In3PSb2 in I-4m2, tetragonal by r2SCAN -> mass density 5.380 g/cm^3, average nearest-neighbor distance 2.718 Å, lattice constant a 4.482 Å, c-axis length 19.02 Å, mean distance between the phosphorus site and the 4 closest atoms 2.631 Å
YIn6GaN8 in P3m1, trigonal by r2SCAN -> mass density 6.470 g/cm^3, average nearest-neighbor distance 2.128 Å, lattice constant a 3.534 Å, c-axis length 22.78 Å, mean distance between the yttrium site and the 4 closest atoms 2.214 Å
SiGe in P-3m1, trigonal by r2SCAN -> mass density 3.917 g/cm^3, average nearest-neighbor distance 2.396 Å, lattice constant a 3.907 Å, c-axis length 6.460 Å, minimum distance from Si to any other atom 2.379 Å
MgZr2In in Fm-3m, cubic by r2SCAN -> mass density 6.117 g/cm^3, average nearest-neighbor distance 3.049 Å, lattice constant a 7.042 Å, mean distance between the zirconium site and the 8 closest atoms 3.049 Å
AgAuCdGeTe4 in I-4 by r2SCAN -> mass density 6.494 g/cm^3, average nearest-neighbor distance 2.694 Å, lattice constant a 6.402 Å, c-axis length 12.48 Å, Ag–neighbour distance averaged over the 4 closest atoms 2.808 Å, Au–neighbour distance averaged over the 4 closest atoms 2.725 Å
Cd4STe3 in P3m1, trigonal by r2SCAN -> mass density 5.494 g/cm^3, average nearest-neighbor distance 2.725 Å, lattice constant a 4.519 Å, c-axis length 14.78 Å, mean distance between the cadmium site and the 4 closest atoms 2.772 Å
RbMg3ZnPAs2 in Pmm2 by r2SCAN -> mass density 3.441 g/cm^3, average nearest-neighbor distance 2.717 Å, lattice constant a 4.259 Å, lattice parameter b 4.408 Å, c-axis length 10.40 Å, mean distance between the rubidium site and the 20 closest atoms 4.055 Å
La2Co4B2SiGe in Amm2, orthorhombic by r2SCAN -> mass density 7.009 g/cm^3, average nearest-neighbor distance 2.265 Å, lattice constant a 5.254 Å, lattice parameter b 5.253 Å, c-axis length 10.91 Å, Ge–neighbour distance averaged over the 4 closest atoms 2.297 Å